| formula | system | functional | remark | energetically favored charge state with the Fermi level at the top of the valence band of amorphous InGa₃Zn₂O₈ [e] | equilibrium defect charge in the n-type limit, EF = EC of amorphous InGa₃Zn₂O₈ [e] |
|---|---|---|---|---|---|
| In-on-Al substitutional defect near the amorphous Al₂O₃/amorphous InGa₃Zn₂O₈ heterointerface | a-InGa₃Zn₂O₈ side, 0.0 Å from interface 2, site with 4 O nearest neighbors | TASK | one site in one model; shallow levels aren't counted | 1 | 0.00 |
| In-on-Hf substitutional defect near the amorphous HfO₂/amorphous InGa₃Zn₂O₈ heterointerface | a-HfO₂ side, 1.5 Å from interface 1, site with 5 O nearest neighbors | HSE06 | one site in one model; shallow levels aren't counted | 0.00 | -1 |